DFT results

At the optB88-vdW level, CsBiS2 (R3m, No. 160) shows an E_form of -1.08 eV atom⁻¹.

At the HSE03 level, BeCu2SiS4 (I-42m, No. 121) (+2% (100) biaxial strain) shows a calculated E_gap of 2.47 eV.